[PBE0-D3(BJ)//ωB97X-D3(BJ)] pre-reaction complex of the gas-phase protolysis Al(CH3)3 + CH3OH → Al(CH3O)(CH3)2 + CH4, singlet (remark: not checked against measurements): H_rel (298 K, separated reactants as zero) = -75.8 kJ mol⁻¹
[PBE0-D3(BJ)//ωB97X-D3(BJ)] pre-reaction complex of the gas-phase protolysis ZrF4 + HCOOH → Zr(HCOO)F3 + HF, singlet (remark: not checked against measurements): H_rel (298 K, separated reactants as zero) = -86.2 kJ mol⁻¹
[PBE0-D3(BJ)//ωB97X-D3(BJ)] Al(CH3)3···SiH(OSiH3)3 reactant complex on the gas-phase pathway to AlH(CH3)2 + Si(CH3)(OSiH3)3, singlet; second reactant: a molecular model of a hydride; surface modeled: silica (remark: not checked against measurements): H_rel (298 K, separated reactants as zero) = -58.4 kJ mol⁻¹
[ωB97M-V//ωB97X-D3(BJ)] intermediate formed when ScBr3 undergoes gas-phase ligand exchange with BH3 to yield ScHBr2 and BH2Br, singlet, with both the old and the new bonds (remark: not checked against measurements): H_rel (298 K, separated reactants as zero) = -114.1 kJ mol⁻¹
[ωB97M-V//ωB97X-D3(BJ)] product complex of the gas-phase protolysis Pt(MeCp)(CH3)3 + N2H4 → Pt(NH2NH)(CH3)3 + MeCpH, singlet; MeCpH: 1-methylcyclopentadiene (remark: not checked against measurements): H_rel (298 K, separated reactants as zero) = 62.1 kJ mol⁻¹
[r2SCAN-D4//ωB97X-D3(BJ)] intermediate formed when RuCl4 undergoes gas-phase ligand exchange with BH3 to yield RuHCl3 and BH2Cl, singlet, with both the old and the new bonds (remark: not checked against measurements; a ground state's spin is unsure): H_rel (298 K, separated reactants as zero) = -106.1 kJ mol⁻¹
[PW6B95-D3(BJ)//ωB97X-D3(BJ)] pre-reaction complex of the gas-phase protolysis WOF4 + CH3OH → WO(CH3O)F3 + HF, singlet (remark: not checked against measurements): H_rel (298 K, separated reactants as zero) = -82.8 kJ mol⁻¹
[PBE0-D3(BJ)//ωB97X-D3(BJ)] the reactant complex of the gas-phase ligand exchange AlH(CH3)2 + SiH2Cl2 → Al(CH3)2Cl + SiH3Cl, singlet (remark: not checked against measurements): H_rel (298 K, separated reactants as zero) = -36.4 kJ mol⁻¹
[PW6B95-D3(BJ)//ωB97X-D3(BJ)] intermediate formed when RhCl(PF3)2 undergoes gas-phase ligand exchange with SiH2Cl2 to yield RhH(PF3)2 and SiHCl3, singlet, whose only reacting bonds are the old Rh-Cl and the new Rh-H (remark: not checked against measurements): H_rel (298 K, separated reactants as zero) = -89.0 kJ mol⁻¹
[r2SCAN-D4//ωB97X-D3(BJ)] product complex of the gas-phase reaction MoH2Cp2 + Si(NH2)4 → MoH(NH2)Cp2 + SiH(NH2)3, singlet; second reactant: a molecular model of an amino group; surface modeled: silicon nitride (remark: not checked against measurements): H_rel (298 K, separated reactants as zero) = 106.7 kJ mol⁻¹
[r2SCAN-D4//ωB97X-D3(BJ)] intermediate formed when Al(CH3)2Cl undergoes gas-phase ligand exchange with AlI3 to yield Al(CH3)ClI and Al(CH3)I2, singlet, with both the old and the new bonds (remark: not checked against measurements): H_rel (298 K, separated reactants as zero) = -86.3 kJ mol⁻¹
[PW6B95-D3(BJ)//ωB97X-D3(BJ)] an intermediate of the gas-phase ligand exchange Ti(N(CH3)2)2Cl2 + AlH3 → TiH(N(CH3)2)Cl2 + AlH2(N(CH3)2), singlet, with both the old and the new bonds (remark: not checked against measurements): H_rel (298 K, separated reactants as zero) = -135.6 kJ mol⁻¹
[PW6B95-D3(BJ)//ωB97X-D3(BJ)] intermediate formed when TaBr5 undergoes gas-phase ligand exchange with AlI3 to yield TaBr4I and AlBrI2, singlet, with both the old and the new bonds (remark: not checked against measurements): H_rel (298 K, separated reactants as zero) = -97.3 kJ mol⁻¹
[PW6B95-D3(BJ)//ωB97X-D3(BJ)] intermediate formed when CuCl undergoes gas-phase ligand exchange with Al(C2H5)3 to yield Cu(C2H5) and Al(C2H5)2Cl, singlet, with both the old and the new bonds (remark: not checked against measurements): H_rel (298 K, separated reactants as zero) = -163.2 kJ mol⁻¹
[PBE0-D3(BJ)//ωB97X-D3(BJ)] reactant complex of the gas-phase protolysis WH2Cp2 + HI → WHCp2I + H2, singlet (remark: not checked against measurements): H_rel (298 K, separated reactants as zero) = -39.2 kJ mol⁻¹
[PW6B95-D3(BJ)//ωB97X-D3(BJ)] reactant complex (RC) of the oxidative addition Ru(CO)3(g) + CH3OH(g) → RuH(CH3O)(CO)3(g), singlet (remark: not checked against measurements): H_rel (298 K, separated reactants as zero) = -101.1 kJ mol⁻¹
[r2SCAN-D4//ωB97X-D3(BJ)] the product complex of the gas-phase ligand exchange MoCl4 + Zn(C2H5)2 → Mo(C2H5)Cl3 + Zn(C2H5)Cl, triplet (remark: not checked against measurements): H_rel (298 K, separated reactants as zero) = -129.7 kJ mol⁻¹
[PBE0-D3(BJ)//ωB97X-D3(BJ)] product complex of the gas-phase ligand exchange TiI4 + Al(N(CH3)2)3 → Ti(N(CH3)2)I3 + Al(N(CH3)2)2I, singlet (remark: not checked against measurements): H_rel (298 K, separated reactants as zero) = -169.5 kJ mol⁻¹
[PW6B95-D3(BJ)//ωB97X-D3(BJ)] reactant complex of the gas-phase reaction HfCpCl3 + cyclo[OSiH2OSiH2] → Hf(OSiH2OSiH2Cl)CpCl2, singlet; second reactant: a molecular model of a siloxane ring of two Si; surface modeled: silica (remark: not checked against measurements): H_rel (298 K, separated reactants as zero) = -76.4 kJ mol⁻¹
[PW6B95-D3(BJ)//ωB97X-D3(BJ)] reactant adduct in the vapor-phase ligand-exchange step HfCl4 + Zn(C2H5)2 → Hf(C2H5)Cl3 + Zn(C2H5)Cl, singlet (remark: not checked against measurements): H_rel (298 K, separated reactants as zero) = -32.5 kJ mol⁻¹
[PBE0-D3(BJ)//ωB97X-D3(BJ)] the product complex of the gas-phase ligand exchange Rh(hfac)(CO)2 + Al(CH3)3 → Rh(CH3)(CO)2 + Al(hfac)(CH3)2, singlet; hfac: hexafluoroacetylacetonate (remark: not checked against measurements): H_rel (298 K, separated reactants as zero) = -157.2 kJ mol⁻¹
[ωB97M-V//ωB97X-D3(BJ)] RuHCl3···BH2Cl product complex formed by gas-phase ligand exchange between RuCl4 and BH3, singlet (remark: not checked against measurements; a ground state's spin is unsure): H_rel (298 K, separated reactants as zero) = -117.3 kJ mol⁻¹
[PBE0-D3(BJ)//ωB97X-D3(BJ)] reactant complex of the gas-phase oxidative addition Ir(acac)(cod) + HI → IrH(acac)(cod)I, singlet; acac: acetylacetonate, cod: 1,5-cyclooctadiene (remark: not checked against measurements): H_rel (298 K, separated reactants as zero) = -61.1 kJ mol⁻¹
[PBE0-D3(BJ)//ωB97X-D3(BJ)] reactant complex of the gas-phase abstraction Pt(acac)2 + OH → Pt(CH3C(O)CHC(CH2)O)(acac) + H2O, doublet; acac: acetylacetonate (remark: not checked against measurements): H_rel (298 K, separated reactants as zero) = -29.7 kJ mol⁻¹